DFT results

Calculations on the N–W complex (N_{O}–W_{Hf}) in ordered Hf0.5Zr0.5O2 (Pc) (polar orthorhombic phase, Hf and Zr in alternate (001) planes, charge 0, spin 1/2, on the O site with 2 Hf and 1 Zr at a mean 2.11 Å, about C1 symmetry, nucleus: O with 1 W at 2.09 Å, 2 Zr at 2.14 to 2.28 Å and 1 Hf at 2.38 Å, 2.09 Å from the atom with the most spin) with r2SCAN on HSE06 geometries yield a ¹⁷O CQ of -2.20 MHz and a net unpaired spin inside the atomic Voronoi polyhedron of 0.032 electrons.
Calculations on an Ir atom occupying a Zr lattice site in monoclinic ZrO2 (P2_1/c) (charge +1, spin 1, about C1 symmetry, nucleus: O with 1 Ir at 2.05 Å and 3 Zr at 2.22 to 2.52 Å, 2.05 Å from the atom with the most spin) with r2SCAN on HSE06 geometries (remark: the ground state is unsure) yield a ¹⁷O CQ of -4.72 MHz and a net unpaired spin inside the atomic Voronoi polyhedron of 0.074 electrons.
With r2SCAN on HSE06 geometries, we obtain for the W–vacancy complex (W_{Hf}–V_{O}) in baddeleyite-type HfO2 (charge -1, spin 3/2, on the O site with 3 Hf at a mean 2.08 Å, about C1 symmetry, nucleus: O with 2 Hf at 2.03 to 2.13 Å and 1 W at 2.07 Å, 2.07 Å from the atom with the most spin) a ¹⁷O CQ of -2.14 MHz and a net unpaired spin inside the atomic Voronoi polyhedron of 0.127 electrons.
Calculations on the Mg–Cu complex (Mg_{Al}–Cu_{i}) in corundum (Al2O3) (charge -1, spin 1/2, about C3 symmetry, nucleus: O with 4 Al at 1.81 to 2.00 Å, 4.38 Å from the atom with the most spin, mean of 3 alike) with PBEsol on HSE06 geometries (remark: this charge is never the stable one; the sign means little, as η is near 1) yield a ¹⁷O CQ of -2.06 MHz.
Calculations on a Zn atom occupying an Y lattice site in cubic Y2O3 (Ia-3) (charge -2, spin 1/2, on the Y site with 6 O at a mean 2.28 Å, about C1 symmetry, nucleus: O with 4 Y at 2.22 to 2.29 Å, 3.67 Å from the atom with the most spin) with r2SCAN on HSE06 geometries (remark: this charge is never the stable one) yield a ¹⁷O CQ of -0.95 MHz and a net unpaired spin inside the atomic Voronoi polyhedron of 0.055 electrons.
With DD-PBE0 on HSE06 geometries, we obtain for a Fe atom occupying a Hf lattice site in hafnon (HfSiO4) (charge 0, spin 3, about C1 symmetry, nucleus: O with 1 Si at 1.63 Å, 1 Fe at 1.99 Å and 1 Hf at 2.23 Å, 1.99 Å from the atom with the most spin, mean of 2 alike) (remark: the ground state is unsure; the sign means little, as η is near 1) a ¹⁷O CQ of 3.32 MHz.
Calculations on a Mn atom occupying a Ti lattice site in anatase TiO2 (I4_1/amd) (charge -2, spin 5/2, about D2d symmetry, nucleus: O with 2 Ti at 1.86 to 1.87 Å and 1 Mn at 2.19 Å, 2.19 Å from the atom with the most spin, mean of 2 alike) with PBEsol on HSE06 geometries (remark: the sign means little, as η is near 1) yield a ¹⁷O CQ of 0.94 MHz.
Calculations on a Ga atom occupying a Mg lattice site in periclase (MgO) (charge 0, spin 1/2, about Oh symmetry, nucleus: O with 5 Mg at 2.06 to 2.11 Å and 1 Ga at 2.19 Å, 2.19 Å from the atom with the most spin, mean of 6 alike) with r2SCAN on HSE06 geometries (remark: this charge is never the stable one) yield a ¹⁷O CQ of -1.23 MHz and a net unpaired spin inside the atomic Voronoi polyhedron of 0.074 electrons.
With HSE, we obtain for the Sb–vacancy complex (Sb_{Ge}–V_{Ge}) in rutile GeO2 (P4_2/mnm) (charge -2, spin 1/2, about C1 symmetry, nucleus: O with 2 Ge at 1.77 to 1.78 Å, 2.94 Å from the atom with the most spin) (remark: the sign means little, as η is near 1) a ¹⁷O CQ of -6.96 MHz and an EFG asymmetry parameter η of 0.94.
With r2SCAN on HSE06 geometries, we obtain for the Al–Ca complex (Al_{Ga}–Ca_{Ga}) in beta-Ga2O3 (charge +1, spin 1, on the Ga site with 6 O at a mean 2.00 Å and the Ga site with 6 O at a mean 2.00 Å, about C1 symmetry, nucleus: O with 1 Ga at 1.92 Å, 1 Al at 1.96 Å and 1 Ca at 2.31 Å, 3.71 Å from the atom with the most spin) a ¹⁷O CQ of -11.1 MHz and a net unpaired spin inside the atomic Voronoi polyhedron of 0.696 electrons.